Calculated properties

Crystal  Symmetry  Theory  Remark  Excess enthalpy over a mechanical mixture of Immm Mg3SeTe2 and Immm Mg3STe2 [meV atom⁻¹]
Mg6 S1 Se1 Te4  C2/m  PET-MAD-S 1.6 (machine-learned potential)  doubtful: the cell and its end members may not have kept one structure  0.740